scandium-doped HfO2 in the polar Pca2_1 phase, Sc on 6.25% of cation sites with compensating V_O on 1.56% of O sites (film orientation (111), biaxial strain 0%, one Hf30Sc2O63 SQS, switching path: uniform, polar ↔ spacer layer swap) was studied in r2SCAN+rVV10, where its mean anion travel with respect to the cation sublattice equals 0.548 Å and its mean effective charge of an anion over its switching displacement equals -1.95 e.
Within r2SCAN+rVV10, scandium-doped ZrO2 in the polar Pca2_1 phase, Sc on 12.5% of cation sites with compensating V_O on 3.12% of O sites (film orientation (111), biaxial strain 0%, one Zr28Sc4O62 SQS, switching path: uniform, polar ↔ spacer layer swap) (remark: the polar phase is strongly distorted) is found to have a mean anion travel with respect to the cation sublattice of 0.424 Å and a mean effective charge of an anion over its switching displacement of -1.97 e.
Within r2SCAN+rVV10, polar orthorhombic (Pca21) Hf0.5Zr0.5O2 with Al on 3.12% of the cation sites and P on 3.12% of the cation sites (stress-free, one quasi-random Hf15Zr15AlPO64 cell, uniform polarization reversal with the polar and spacer layers swapping roles) is found to have a mean anion travel with respect to the cation sublattice of 0.466 Å and a mean effective charge of an anion over its switching displacement of -1.98 e.
wurtzite AlN:Hf with 6.25% cation-site substitution and 2.08% of cation sites vacant for charge compensation (film orientation (0001), biaxial strain -3%, one Al44Hf3N48 SQS, switching path: uniform, via layered hexagonal) was studied in r2SCAN+rVV10, where its mean anion travel with respect to the cation sublattice equals 1.262 Å and its mean effective charge of an anion over its switching displacement equals -2.89 e.
magnesium-doped HfO2 in the polar Pca2_1 phase, Mg on 6.25% of cation sites with compensating V_O on 3.12% of O sites ((111) film, +2% biaxial strain, Hf30Mg2O62 SQS cell, homogeneous polarization switching via the tetragonal phase) was studied in r2SCAN+rVV10 (remark: the tetragonal structure is distorted), where its mean anion travel with respect to the cation sublattice equals 0.468 Å and its mean effective charge of an anion over its switching displacement equals -1.96 e.
Within r2SCAN+rVV10, ZrO2:(Ba,Ta) in the polar Pca2₁ phase, on 3.12% and 6.25% of cation sites respectively (stress-free, single Zr29Ta2BaO64 special quasirandom structure, collective polarization reversal through the nonpolar tetragonal intermediate) is found to have a mean anion travel with respect to the cation sublattice of 0.583 Å and a mean effective charge of an anion over its switching displacement of -1.97 e.
Pca2_1 Hf0.5Zr0.5O2:(Al,Sc) with 3.12% Al and 3.12% Sc on the cation sublattice and 1.56% charge-compensating V_O on the O sublattice (stress-free, single Hf15Zr15AlScO63 special quasirandom structure, collective polarization reversal through the nonpolar tetragonal intermediate) was studied in r2SCAN+rVV10, where its mean anion travel with respect to the cation sublattice equals 0.522 Å and its mean effective charge of an anion over its switching displacement equals -1.95 e.
Within r2SCAN+rVV10, Zn-Ti co-doped wurtzite AlN with 8.33% Zn and 8.33% Ti on the cation sites (film orientation (0001), biaxial strain +2%, one Al40Zn4Ti4N48 SQS, switching path: uniform, via layered hexagonal) is found to have a mean anion travel with respect to the cation sublattice of 1.074 Å and a mean effective charge of an anion over its switching displacement of -3.05 e.
polar orthorhombic (Pca21) HfO2 with Mg on 6.25% of the cation sites and Nb on 12.5% of the cation sites (stress-free, one quasi-random Hf26Nb4Mg2O64 cell, uniform polarization reversal with the polar and spacer layers swapping roles) was studied in r2SCAN+rVV10, where its mean anion travel with respect to the cation sublattice equals 0.555 Å and its mean effective charge of an anion over its switching displacement equals -1.98 e.
wurtzite-structure Zn0.67Mg0.33O with 16.7% of its cation sites occupied by Ca (0 GPa, one Zn24Mg16Ca8O48 quasirandom supercell, spatially uniform +P to −P switching through P6_3/mmc) was studied in r2SCAN+rVV10, where its mean anion travel with respect to the cation sublattice equals 1.079 Å and its mean effective charge of an anion over its switching displacement equals -2.03 e.
lutetium-doped HfO2 in the polar Pca2_1 phase, Lu on 6.25% of cation sites with compensating V_O on 1.56% of O sites ((001)-oriented film at 0% epitaxial strain, biaxial, one Hf30Lu2O63 special quasirandom structure, uniform switching through the Pbcm phase, oxygen ions passing through the cation planes) was studied in r2SCAN+rVV10, where its mean anion travel with respect to the cation sublattice equals 0.700 Å and its mean effective charge of an anion over its switching displacement equals -2.03 e.
polar orthorhombic (Pca21) Hf0.25Zr0.75O2 with Ba on 3.12% of the cation sites and compensating vacancies on 1.56% of the O sites (stress-free, one quasi-random Zr24Hf7BaO63 cell, uniform polarization reversal with the polar and spacer layers swapping roles) was studied in r2SCAN+rVV10, where its mean anion travel with respect to the cation sublattice equals 0.535 Å and its mean effective charge of an anion over its switching displacement equals -1.96 e.
lutetium-doped Hf0.5Zr0.5O2 in the polar Pca2_1 phase, Lu on 6.25% of cation sites with compensating V_O on 1.56% of O sites ((111) film, 0% biaxial strain, Hf15Zr15Lu2O63 SQS cell, homogeneous polarization switching via the tetragonal phase) was studied in r2SCAN+rVV10, where its mean anion travel with respect to the cation sublattice equals 0.540 Å and its mean effective charge of an anion over its switching displacement equals -1.96 e.
Hf0.5Zr0.5O2:(Y,W) in the polar Pca2₁ phase, on 12.5% and 6.25% of cation sites respectively (fully relaxed, one Hf13Zr13Y4W2O64 SQS, uniform shift-across (SA) switching path through Pbcm, O passing through the cation planes) was studied in r2SCAN+rVV10, where its mean anion travel with respect to the cation sublattice equals 0.736 Å and its mean effective charge of an anion over its switching displacement equals -2.04 e.
N,H-codoped polar orthorhombic HfO2 (Pca2_1) with N on 1.56% and H on 1.56% of the anion sites (zero stress, Hf32O62NH supercell, homogeneous switching via Pbcm with O atoms crossing the cation planes) was studied in r2SCAN+rVV10, where its mean anion travel with respect to the cation sublattice equals 0.694 Å and its mean effective charge of an anion over its switching displacement equals -2.01 e.
Within r2SCAN+rVV10, wurtzite AlN with Ca on 16.7% of the cation sites and Zr on 16.7% of the cation sites ((0001) film at +2% biaxial strain, one quasi-random Al32Ca8Zr8N48 cell, uniform polarization reversal through the layered hexagonal structure) is found to have a mean anion travel with respect to the cation sublattice of 0.994 Å and a mean effective charge of an anion over its switching displacement of -3.10 e.